* tantala (Ta$_2$O$_5$), (010) surface slab, about 13 Å thick: DFT-PBE calculated band-gap energy 0.92 eV
* ordered Ta$_{0.75}$Nb$_{0.25}$AsP (Cm): DFT-PBE volume 17.3 Å³ per atom
* Al$_3$CuLa (I4mm), (100)-oriented surface, 6.4 Å film: DFT-PBEsol average DOS within approximately ±0.2 eV of the Fermi level 0.670 states/eV per atom
* CuAgClBr (P3m1): DFT-PBEsol softest optical mode frequency at q = 0 (negative if unstable) 24.17 cm^-1